Simulation summary

Within SevenNet-l3i5 (machine-learned potential), PbInTlHgBr₄ in Cm (remark: doubtful: it relaxed to a cell whose proportions differ from the given one's by over 8%) is found to have an enthalpy of formation of -0.8 eV atom⁻¹.
Within MACE-MPA-0 (machine-learned potential), Ga₂Cu₃Au₆ in P1̄ is found to have a V/N of 16 Å³/atom.
Within optB88-vdW, a neutral Se vacancy in LaYGeSe in R3m (28-atom cell, from the pure elements) is found to have a formation energy E_f of 4.8 eV.
The (010) surface plane of ordered Hg₀.₂Zn₀.₈Se₀.₂Te₀.₈ in Cm (4.3 Å slab) was studied in r²SCAN, where its surface energy γ equals 0.2 J/m^2.
A neutral Sc vacancy (site 3 of 3) in Sc8C5 in C2/m (26-atom cell) was studied in r2SCAN+D3(BJ)-ATM, where its average DOS within approximately ±0.4 eV of the Fermi level equals 0.357 states/eV per atom.
ScAu8Ga2 in C2/m was studied in PET-OMat-S (machine-learned potential) (remark: without LO-TO splitting), where its highest Γ-point phonon frequency equals 214 cm-1.
The (100) surface plane of Cu₂RbI₃ in Pnma (13.9 Å slab) was studied in HSE12s, where its calculated bandgap energy equals 3.7 eV.
Within r²SCAN, a neutral Mg antisite on the In site in In₂Mg₃Ca₃ in P6̄2m (simulation box of 24 atoms) is found to have an average DOS within approximately ±0.4 eV of the Fermi level of 0.602 states/eV per atom.
The (110) surface plane of ordered IrIn₀.₅Ga₀.₅ in P4/mmm (12.6 Å slab) was studied in HSE, where its vacuum work function equals 4.8 eV.
A neutral Fe antisite on the Si site in FeTiSi in Pnma (24-atom supercell, referenced to the pure elements) was studied in r2SCAN+rVV10, where its formation energy E_f equals 3.5 eV.
Mg incorporated on the Si sublattice in 3C-SiC (1-in-27 replacement) was studied in r²SCAN, where its lattice parameter a equals 4.375 Å, its avg. dopant–NN distance (4 neighbors) equals 2.098 Å and its relative change in volume per atom equals 1.296 %.
Within MACE-MPA-0 (machine-learned potential), Ni₂Pt₄Co₃ in C2/m is found to have a bulk modulus B_0 of 233 GPa.
VHfSi₂O₇ in C2 was studied in HSE, where its lattice parameter a equals 6.526 Å, its lattice parameter b equals 8.530 Å and its unit-cell edge length c equals 4.716 Å.
Within r²SCAN, PtMnSe₄ in C2/m (remark: not the ground state; doubtful: the moment doesn't fit the electron count, so bands are partly filled on this k-mesh) is found to have a max. atomic spin moment m_s of 3.529 μB.
A neutral Zr antisite on the Hf site (site 2 of 4) in ordered Hf₀.₈Zr₀.₂S₁.₂Se₀.₈ in P3m1 (simulation box of 45 atoms) was studied in r2SCAN+D3(BJ), where its average displacement of first-nearest-neighbor atoms away from the defect site equals 0.019 Å and its maximum host-atom displacement equals 0.021 Å.
Within HSEsol, the (112̄0) surface plane of ZnIrLa in P6̄m2 (10.8 Å slab) is found to have a calculated bandgap energy of 0.0 eV.
Within HSE, AlCo15Si16 in R3 is found to have a calculated E_LUMO − E_HOMO of 0.000 eV.
Within GGA-PBEsol, WNb₃Ta₃ in Cm is found to have a V/N of 17 Å³/atom.
Within HSE, the (001) surface plane of NiCo₄ in Immm (6.1 Å slab) is found to have a magnetization M of 1.7 μB/atom.
Within r²SCAN, vanadium incorporated on the Si sublattice in Si₂CN₄ in Pc (1-in-8 replacement) (remark: doubtful) is found to have a calculated largest eigenvalue gap in the neighborhood of the Fermi level of 1.452 eV.
Within HSE, the neutral Cd vacancy (site 2 of 3) in ordered Cd₀.₃₇₅Hg₀.₅Zn₀.₁₂₅Te in Pm (32-atom supercell, referenced to the pure elements) (remark: doubtful: it includes the strain energy of another functional's geometry) is found to have a formation energy E_f of 3.1 eV.
Within PET-MAD-S 1.6 (machine-learned potential), the (110) surface plane of MoTiGe₄ in F222 (6.4 Å slab) is found to have a surface energy γ of 1.4 J/m^2.
A neutral Sr vacancy in SrAl3Si in I4mm (45-atom cell, from the pure elements) was studied in r²SCAN, where its formation energy E_f equals 2.3 eV.
Within SOGGA11, Ga₂BaO₄ in P6₃22 is found to have an enthalpy of formation of -1.8 eV atom⁻¹.